DFT results

MoZrSi₂C₄ (space group P3m1) / DFT (PBEsol) / lowest zone-center optical phonon frequency (negative if imaginary) 56.90 1/cm
Cd₂GeO₄ (space group I4̄2d) / DFT (PBEsol) / lowest zone-center optical phonon frequency (negative if imaginary) 58.45 1/cm
TaCo6Al5 (space group Cmmm) / EAM (force field) / lowest zone-center optical phonon frequency (negative if imaginary) -47.91 1/cm
Y₂S₂Te (space group I4/mmm) / MACE-MPA-0 (machine-learned potential) / lowest zone-center optical phonon frequency (negative if imaginary) -81.52 1/cm
Ti6PdPt (space group Pm-3) / EAM (force field) / lowest zone-center optical phonon frequency (negative if imaginary) 76.14 1/cm
Cd3Hg4SSe6 (space group Cm) / Stillinger-Weber (force field) / lowest zone-center optical phonon frequency (negative if imaginary) 45.65 1/cm
Ta3MgN (space group Cmcm) / DFT (PBEsol) / lowest zone-center optical phonon frequency (negative if imaginary) 69.12 1/cm
β-InSe (space group P6₃/mmc), at p = 0.5 GPa / DFT-LDA / lowest zone-center optical phonon frequency (negative if imaginary) 21.75 1/cm
Cr₂Ti₄W₂Ta (space group C2/m) / MACE-MPA-0 (machine-learned potential) / lowest zone-center optical phonon frequency (negative if imaginary) 101.6 1/cm
AlIrFe₆ (space group R3̄m) / PET-OMat-S (machine-learned potential) / lowest zone-center optical phonon frequency (negative if imaginary) 115.7 1/cm
Sc₈Ge₄TeSe₃ (space group R3̄m) / DFT (PBEsol) / lowest zone-center optical phonon frequency (negative if imaginary) 87.17 1/cm
COTe (space group R3m) / PET-OMat-S+D3(BJ) (machine-learned potential) / lowest zone-center optical phonon frequency (negative if imaginary) 103.4 1/cm
ZrHf₃Si₂Te₂ (space group P3m1) / MACE-MPA-0 (machine-learned potential) / lowest zone-center optical phonon frequency (negative if imaginary) 70.94 1/cm
Y2Au5P2 (space group P4/mmm) / DFT (PBEsol) / lowest zone-center optical phonon frequency (negative if imaginary) 25.17 1/cm
C₃H₃IN₂O₃ (space group P2₁/m), at p = 4.5 GPa / r2SCAN+D3(BJ) / lowest zone-center optical phonon frequency (negative if imaginary) 58.88 1/cm
Sn₈S₅SeTe₂ (space group P2/m) / MACE-MPA-0 (machine-learned potential) / lowest zone-center optical phonon frequency (negative if imaginary) -79.71 1/cm
Zn₃Mg₅La₂ (space group C2) / MACE-MPA-0 (machine-learned potential) / lowest zone-center optical phonon frequency (negative if imaginary) -48.61 1/cm
Sn₃SeTe₂ (space group I4/mmm) / PET-OMAD-S (machine-learned potential) / lowest zone-center optical phonon frequency (negative if imaginary) -52.65 1/cm
In₂Ca₃O₆ (space group I4/mmm) / DFT (PBEsol) / lowest zone-center optical phonon frequency (negative if imaginary) -158.5 1/cm / mean clamped-ion dielectric constant 4.344 / polarization-averaged long-wavelength refractive index 2.084
C₅H₅N₃O (space group P1̄), at p = 4 GPa / rVV10 / lowest zone-center optical phonon frequency (negative if imaginary) 67.08 1/cm
Sc₃In₂BN₆ (space group Pm) / DFT (PBEsol) / lowest zone-center optical phonon frequency (negative if imaginary) -394.9 1/cm
SnAu₃Mg₄ (space group R3̄m) / SevenNet-l3i5 (machine-learned potential) / lowest zone-center optical phonon frequency (negative if imaginary) 22.96 1/cm
AlCuNiRh (space group Pmmm) / PET-OMat-S (machine-learned potential) / lowest zone-center optical phonon frequency (negative if imaginary) 85.47 1/cm
FeLi₄As₂ (space group Immm) / DFT (PBEsol) / lowest zone-center optical phonon frequency (negative if imaginary) 87.05 1/cm